Q: What does DFT-HSE06 give for La5CuBi3 (P63/mcm) (remark: doubtful: a missing or small moment may come from starting with too little spin, or none)?
A: The density of states within about 0.4 eV of the Fermi energy is 0.854 states/eV per atom.

Task: estimate the vdW-DF3-opt2 result for the Ga<sub>2</sub>PtY<sub>2</sub> (010) surface (#12) (slab thickness = 8.5 Å) (remark: doubtful: it includes the strain energy of another functional's geometry).
Answer: γ<sub>surf</sub> 1.55 J/m^2

Task: estimate the vdW-DF2 result for the AgPtLa<sub>2</sub>Mg<sub>4</sub> (110) surface (#38) (slab thickness = 5.8 Å).
Answer: work function Φ 2.95 eV

Task: estimate the DFT-PBEsol result for the Al<sub>3</sub>RuHf<sub>2</sub> (10-10) surface (#194) (slab thickness = 4.5 Å).
Answer: calculated electronic band gap 0.00 eV

Q: What does PET-OMAD-S (machine-learned potential) give for Tl<sub>6</sub>Sr<sub>3</sub>AsP<sub>5</sub> (#8)?
A: The formation energy is -0.38 eV/atom.

Q: What does PET-MAD-S 1.6 (machine-learned potential) give for AgAu5Sn4Sb4 (P-1)?
A: The formation energy is -0.05 eV/atom.

Q: What does DFT-PBEsol give for the CuIr<sub>4</sub> (101) surface (#87) (slab thickness = 6.4 Å)?
A: The work function Φ is 5.00 eV.

Q: What does DFT-PBEsol give for Zn substituting for Au (site 4 of 5) in MgAu14Cu (P4/mmm) (1 in 28)?
A: The density of states within about 0.4 eV of the Fermi energy is 0.297 states/eV per atom.

Task: estimate the DFT-PBEsol result for a neutral aluminum self-interstitial (Al<sub>i</sub>) in AlCrHfC (#187) (32-atom cell, chemical potentials of the pure elements).
Answer: defect formation enthalpy ΔH<sub>f</sub> 1.35 eV

Q: What does DFT-HSE06 give for Ga<sub>7</sub>N<sub>2</sub>P<sub>5</sub> (#119)?
A: The calculated maximum gap around the Fermi energy is 1.175 eV and the calculated ε(lowest unoccupied) − ε(highest occupied) is 1.175 eV.

Q: What does r2SCAN+rVV10 give for iron incorporated on the tellurium sublattice (Fe<sub>Te</sub>) in TeO<sub>2</sub> (#15) (1-in-8 replacement)?
A: The average distance from the dopant site to its 4 nearest neighbors is 1.852 Å and the relative change in volume per atom is -2.620 %.

Q: What does DFT (LDA) give for InMgCa (#139)?
A: The density of states within about 0.4 eV of the Fermi energy is 0.619 states/eV per atom.

Q: What does r2SCAN+SOC give for the (001) surface of TiNb2Ge6 (C222) (20.3 Å film)?
A: The density of states within about 0.2 eV of the Fermi energy is 0.551 states/eV per atom.

Task: estimate the DFT-PBEsol result for the GaPd<sub>2</sub>La (11-20) surface (#166) (slab thickness = 4.4 Å).
Answer: density of states within about 0.2 eV of the Fermi energy 0.448 states/eV per atom

Q: What does r2SCAN+rVV10 give for antimony incorporated on the tin sublattice (Sb<sub>Sn</sub>) in Sn<sub>3</sub>Zr<sub>5</sub>P (#193) (1-in-12 replacement)?
A: The density of states within about 0.4 eV of the Fermi energy is 0.457 states/eV per atom.

Q: What does DFT-HSE06 give for the (11-20) surface of Ga2BP3 (P3m1) (5.4 Å film)?
A: The E<sub>vac</sub> − E<sub>VBM</sub> is 5.58 eV.